Calculated properties

Compound, System, Theory, Remark, log10 of the uptake rate ratio of Mo(110) to Si3N4 at 150 °C
bare Mo(110) versus amorphous Si3N4 with 4.3 NH2 and 4.3 NH per nm², "initial uptake of dicarbonyl(methylcyclopentadienyl)(nitrosyl)molybdenum after the inhibitor acetic acid (100 Pa; a layer with a one-molecule gap in each cell wherever it stays), precursor at 10 Pa", transition-state theory on r²SCAN+rVV10 (no better than guessing on published processes), "this method missed its lab check on sticking probabilities; first steps on ideal surfaces, not a film's selectivity; one patch of a glass that a learned potential made; the slab has a lower form; this approach missed its lab check on selectivity", 15.5